crystal & space group & system & method & remark & result \\
\hline
trigonal Pt$_5$S$_8$Se$_2$ & P$\bar{3}$m1 & +3% uniaxial strain along [1-100] & r²SCAN+D3(BJ) & - & mean atomic volume 19.0 Å^3/atom \\
tetragonal InY$_4$S$_3$ & I4/mmm & - & r²SCAN+SOC & - & density of states N(E) averaged over approximately E$_F$ ± 0.2 eV 0.250 states/eV per atom \\
hexagonal Fe$_2$SrO$_6$ & P6$_3$/mcm & - & MACE-MPA-0 (machine-learned potential) & not the ground state & lowest ω$_{opt}$(Γ) (< 0 if imaginary) 56.61 cm-1 \\
trigonal HfSc$_2$Sr$_3$O$_9$ & P$\bar{3}$m1 & - & TPSS & - & density of states N(E) averaged over approximately E$_F$ ± 0.4 eV 0.707 states/eV per atom \\
tetragonal bismuth oxytelluride & I4/mmm & - & DFT (PBEsol) & - & mean atomic volume 19.9 Å^3/atom \\
B19 IrW & Pmma & +2.4% uniaxial strain along [001] & hybrid DFT (HSE06) & - & computed band-gap energy 0.00 eV \\
GeSi5 & Fmm2 & - & DFT (PBEsol) & - & mean atomic volume 21.6 Å^3/atom \\
RhCo4Ga5 & P4/mmm & - & SevenNet-l3i5 (machine-learned potential) & - & Voigt–Reuss–Hill shear modulus 47.83 GPa; Young's modulus (Voigt–Reuss–Hill average) 132.0 GPa; stiffness matrix element C11 217.0 GPa; stiffness matrix element C12 163.6 GPa; stiffness matrix element C13 164.7 GPa; stiffness matrix element C33 223.1 GPa \\
rhombohedral Zn$_5$Cd$_3$Te$_8$ & R3m & at 6 GPa & DFT (PBEsol) & - & computed smallest valence-to-conduction band gap at the same k-point 1.026 eV \\
trigonal Zn$_5$Mg$_3$S$_6$Se$_2$ & P3m1 & - & M08-HX & - & computed band-gap energy 5.25 eV \\
CrCoPt6 & P4mm & +1% biaxial strain in the (001) plane & PET-OMat-S (machine-learned potential) & - & mean atomic volume 14.8 Å^3/atom \\
rhombohedral Pb$_3$In$_2$S$_3$Te$_3$ & R3m & - & hybrid DFT (HSE06) & - & density of states N(E) averaged over approximately E$_F$ ± 0.4 eV 0.213 states/eV per atom \\
cubic GaNiAgTi & F$\bar{4}$3m & - & DFT (PBEsol) & without LO-TO splitting & highest optical phonon frequency at Γ 227 cm-1 \\
rhombohedral Ge$_3$ZnS$_4$ & R$\bar{3}$m & on the lattice of Sn3ZnS4 & hybrid DFT (HSE06) & - & computed smallest valence-to-conduction band gap at the same k-point 1.067 eV \\
monoclinic C$_5$H$_{11}$NO$_2$ & P2$_1$/c & - & rVV10 & - & lowest ω$_{opt}$(Γ) (< 0 if imaginary) 20.69 cm-1 \\
orthorhombic SnMg$_2$K$_2$Rb$_2$Si & Amm2 & on the lattice of Rb2K2Cd2SnSi & hybrid DFT (HSE06) & - & computed band-gap energy 0.56 eV \\
cubic krypton & Fm$\bar{3}$m & +3% biaxial strain in the (111) plane & PBEsol+D3(BJ)+SOC & - & hole eff. mass (directional harmonic avg.) 2.755 m_e \\
Pt3Ir2Al & Cmmm & - & DFT (PBEsol) & - & mean atomic volume 14.5 Å^3/atom \\
rhombohedral GaHf$_2$N & R$\bar{3}$m & -1.5% uniaxial strain along [11-20] & vdW-DF3-opt1 & - & density of states N(E) averaged over approximately E$_F$ ± 0.2 eV 0.351 states/eV per atom; Fermi-surface average of v$_F$ 5.078 10⁵ m/s \\
orthorhombic C$_2$N$_2$S$_3$ & Pnma & at 4 GPa & HSE12s & - & computed band-gap energy 3.45 eV \\
tetragonal In$_2$Pb$_3$O$_5$Se & P4/mmm & on the lattice of Ba3In2O5Se & SCAN0 & - & computed smallest valence-to-conduction band gap at the same k-point 1.552 eV \\
triclinic C$_5$H$_9$NSe$_3$S & P1 & - & HSE06+D3 & doubtful: two programs disagree under rVV10 & hole eff. mass (directional harmonic avg.) 4.451 m_e \\
monoclinic SbSe$_2$ & C2/m & +1% biaxial strain in the (001) plane & r²SCAN+D3(BJ) & doubtful & electron band mass 0.24 m_e \\
trigonal Cu$_2$AgCo$_3$ & P3m1 & - & DFT (LDA) & - & magnetization M 0.81 μ_B/atom \\